Crystal & Symmetry & System & Method & Remark & Result \\
\hline
Ti₄Fe₂As₃ & - & film with its surfaces parallel to the (010) planes, about 11 Å thick ({10-10} on the underlying hexagonal axes), with Nb for the outermost Ti & PBEsol & - & density of states within about 0.2 eV of the Fermi level 0.816 states/eV per atom; spin polarisation near the Fermi level -34.56 %; largest spin moment on one atom 2.328 μB \\
WCrO₄(010) surface & Cmmm, No. 65 & 10.0 Å film & HSE03 & not the ground state & magnetic moment 0.6 μB per atom \\